Calculated properties

Calculations on Y on Hf's site in monoclinic HfO2 (P21/c) (charge -1) with r²SCAN yield a displacement of Y from the lattice site of 0.04 Å.
Calculations on an Y_C center in 4H-silicon carbide (4H, C k site, +3 charge state, off-center Y, resembling a vacancy–interstitial pair) with r²SCAN yield a displacement of Y from the lattice site of 1.02 Å.
Calculations on an Y_Ga center in ZnInGaO4 (indium gallium zinc oxide) (R3m) (ordered host, defect in charge state 0) with r²SCAN yield a displacement of Y from the lattice site of 0.05 Å.